With GGA-PBEsol, we obtain for the (100) surface of La3Pb7 [Cmmm] (9.5 Å film) a nearest-neighbor distance averaged over all atoms of 3.267 Å, a separation of the film's two opposite outermost atomic planes of 7.754 Å and a shortest interatomic distance of 3.110 Å.
With GGA-PBE, we obtain for the (010) face of ZrTa2C3 [Pmmn] (9.1 Å film) a nearest-neighbor distance averaged over all atoms of 2.179 Å, a separation of the film's two opposite outermost atomic planes of 6.979 Å and a shortest interatomic distance of 2.053 Å.
With r2SCAN meta-GGA, we obtain for K2Au2GeSe4 [Fddd] a calculated energy band gap of 1.59 eV.
Calculations on the (11-20) face of GaAlNAs [R3m] (7.1 Å film) with GGA-PBE yield a nearest-neighbor distance averaged over all atoms of 2.039 Å, a separation of the film's two opposite outermost atomic planes of 6.715 Å and a shortest interatomic distance of 1.854 Å.
Calculations on Ti3Co4Al5 [Pm] with r2SCAN meta-GGA yield a ΔH_f of -0.31 eV per atom.
With rev-vdW-DF2, we obtain for GeBiSbTe4 [R3m] a harmonic mean of the directional hole effective masses of 0.065 mₑ.
Calculations on NbFeCoSi [F-43m] with MACE-MPA-0 (machine-learned potential) yield a shear modulus (VRH average) of 73.41 GPa, a VRH Young's modulus of 202.9 GPa, a C11 of 346.4 GPa, a C12 of 256.6 GPa, a C44 of 102.0 GPa and a ν (Hill average) of 0.382.
Calculations on a neutral Ti monovacancy (site 2 of 3) in Ti5C2N3 [R-3m] (40-atom cell, from the pure elements) with revTPSS (remark: doubtful: it includes the strain energy of another functional's geometry) yield a defect formation energy of 4.21 eV.
Calculations on a sheet of Sn3S2Se4 [C2/m] (2 layers) with PBE+D3(BJ) yield an electron affinity (EA) of 5.26 eV.
Calculations on MgZnO2 [C2/m] with GGA-PBEsol yield a cell parameter a of 9.957 Å, a b of 3.003 Å and a c-axis length of 5.186 Å.
With DFT-LDA, we obtain for neutral N at an interstitial site in HgIn [R-3m] (32-atom cell) (remark: doubtful) a density of electronic states g(E) within roughly 0.4 eV on either side of the Fermi level of 0.395 states/eV per atom.
Calculations on a 2D sheet of 4H-SnS2 (2 layers) with PBE+D3(BJ) yield an electron affinity (EA) of 5.25 eV. Measurements on SnS2 (P-3m1) find an electron affinity of 4.2 eV.
With AM05, we obtain for MnRh2Pd2In [Pm] a density of electronic states g(E) within roughly 0.4 eV on either side of the Fermi level of 0.900 states/eV per atom, a spin polarisation in the vicinity of the Fermi level of 25.03 % and a largest local spin magnetic moment μ_spin of 3.491 μ_B.
Calculations on Al incorporated on the Ga sublattice (site 3 of 4) in Ga6P5As [R3] (1 in 12) with GGA-PBE yield a substitution energy of -0.41 eV.
Calculations on CsRbBi2F8 [P2/m] with GGA-PBEsol (remark: doubtful: the cell and its end members may not have kept one structure) yield a ΔE_mix vs. R-3m RbBiF4 and R-3m CsBiF4 of 1.373 meV/atom.
Calculations on neutral F at an interstitial site in YSc4InN6 [C2] (36-atom cell) with GGA-PBE yield a maximum atomic displacement in the host lattice of 0.358 Å.
Calculations on YAlF6 [P4/mmm] with GGA-PBEsol yield a cell volume per atom of 16.0 Å^3/atom.
With PBE+D3(BJ), we obtain for PbSiCl6 [P312] a cell volume per atom of 29.6 Å^3/atom.
Calculations on CdI2-type SnSe2 with rev-vdW-DF2 yield a ΔH_f of -0.34 eV per atom. When it is measured, the formation enthalpy is -125 kJ/mol (298 K).
Calculations on IrCuAl4 [R-3m] with GGA-PBE yield a lowest optical phonon frequency at Γ (imaginary shown as negative) of 88.37 cm⁻¹.
With GGA-PBE, we obtain for a (100) surface slab of TiPt (about 9 Å thick, with Au for the outermost Pt) a density of electronic states g(E) within roughly 0.2 eV on either side of the Fermi level of 1.262 states/eV per atom.
Calculations on a sheet of CdZnCl4 [C2/m] (2 layers) with HSE06@PBE yield a calculated smallest valence-to-conduction band gap at the same k-point of 5.216 eV.
Calculations on NbWO4 [F222] with DFT-LDA yield a calculated energy band gap of 0.00 eV.
Calculations on a 2D sheet of TaWS4 [Cm] (2 layers) with optB86b-vdW yield a workfunction of 6.03 eV.
Calculations on Mg5ZnAl4N8 [P1] with r2SCAN meta-GGA (remark: doubtful: the cell and its end members may not have kept one structure) yield a ΔE_mix vs. C2/c Mg3Al2N4 and C2/c Zn3Al2N4 of 12.09 meV/atom.
Calculations on Hf2CN [P4/mmm] with GGA-PBE yield a density of electronic states g(E) within roughly 0.2 eV on either side of the Fermi level of 0.220 states/eV per atom and an average band velocity magnitude at E_F of 8.964 10⁵ m/s.
With GGA-PBE, we obtain for ZrSnSe4 [I-4] (remark: doubtful) a harmonic mean of the directional hole effective masses of 0.652 mₑ.
Calculations on a (100) surface slab of MoPt (about 11 Å thick ({0001} on the underlying hexagonal axes)) with BLYP yield a workfunction of 4.47 eV.
With GGA-PBE, we obtain for GaAlO3 [Cm] a ΔH_f of -2.41 eV per atom.
Calculations on a (110) surface slab of SrHg (about 8 Å thick, with Ba for the outermost Sr) with GGA-PBE yield a nearest-neighbor distance averaged over all atoms of 3.416 Å, a thickness t measured between outermost atomic centres of 6.183 Å and a distance from a substituent to the closest unsubstituted atom of the slab of 3.492 Å.
With AM05, we obtain for Sn incorporated on the Sb sublattice (site 1 of 2) in a sheet of Bi2Sb4Se3Te6 (12.5% Sn) a workfunction of 4.85 eV.
Calculations on In2CO [R3m] with WC yield a calculated energy band gap of 0.00 eV.